DFT results

With PBE, we obtain for a (112̄0) slab of rhombohedral NiSi₄Ti in R3̄m (5.5 Å film) an E_surf of 1.5 J/m².

With PBEsol, we obtain for a (100) slab of orthorhombic HfNiSi₂ in Pmn2₁ (7.7 Å film) an E_surf of 1.6 J/m².

Calculations on the (110) surface of ZnO in F-43m (6.5 Å film) with SevenNet-l3i5 (machine-learned potential) yield an E_surf of 0.9 J/m².

With PET-OMAD-S (machine-learned potential), we obtain for a (010) slab of monoclinic CaP₄SrZn₄ in C2/m (8.0 Å film) an E_surf of 0.8 J/m².